[r2SCAN] Al2H3P3O12 [No. 1]: ρ = 2.11 g/cm^3, energy relative to competing phases = 23 meV per atom, cohesive energy Ec = 5.27 eV per atom
[PBE] CoFe3Sc2 [No. 166]: maximum atomic magnetic moment μ_max = 2.05 Bohr magnetons, saturation magnetic polarisation Js = 0.83 T, magnitude of the spin polarization at the Fermi level = 5 %, energy by which FM order is favored over the best competing order = 96 meV per magnetic atom
[PBE] AuCo6Fe4Zr [No. 123]: volume = 12.6 Å^3/atom
[HSE06] TaSrTlO4 [No. 36]: calculated energy band gap = 2.65 eV
[r²SCAN+rVV10] Rb3CdInCl6 [R-3c]: volume = 30.4 Å^3/atom
[r2SCAN] CrLiNaO4 [No. 63]: formation enthalpy = -2.08 eV per atom
[r²SCAN+rVV10] AuNaSe [No. 67], no spin: volume = 25.5 Å^3/atom
[r2SCAN] TaEuNaKO5 [No. 129]: ρ = 5.95 g/cm^3, cohesive energy Ec = 5.74 eV per atom
[r2SCAN] ThGeS [No. 139]: G-modulus = 62 GPa, E = 156 GPa
[r²SCAN+rVV10] Rb2AsTe2 [P-1] (remark: the crystal is unstable): −ΔE_rxn for O2 uptake = 5.23 eV per molecule
[r2SCAN] Na2HgBi [P4/mmm]: ρ = 7.25 g/cm^3, energy relative to competing phases = 86 meV per atom, cohesive energy Ec = 1.51 eV per atom, DOS at EF = 0.35 per eV per atom
[r²SCAN+rVV10] FeRhO3 [R-3]: energy relative to competing phases = 52 meV per atom
[r2SCAN] RhRu(PO4)2 [C2/m] (remark: the magnetic order is undecided): magnetic moment per atom = 0.08 μ_B/atom
[r2SCAN] CoMn3Sb2 [No. 160]: magnetic moment per atom = 1.02 μ_B/atom
[DD-r²SCANH with spin-orbit coupling] BiBO3 [Pna21]: DD-r2SCANH minimum direct gap minus fundamental gap = 0.03 eV
[r²SCAN+U] Cr2Cs7F11 [No. 139]: maximum atomic magnetic moment μ_max = 3.13 Bohr magnetons, saturation magnetic polarisation Js = 0.00 T, energy by which FM order is favored over the best competing order = -5.4 meV per magnetic atom